{"compound": "F-decorated V_O near the interface of HfO2/SiO2/Si(001), model 2", "system": "0.0 Å into the Si from interface 1, the upper (001) face of Si against SiO2", "method": "TASK", "remark": "one site in one model; shallow levels aren't counted", "stable charge with the Fermi level at the VBM of Si [e]": 1, "stable charge with the Fermi level at the CBM of Si [e]": -1}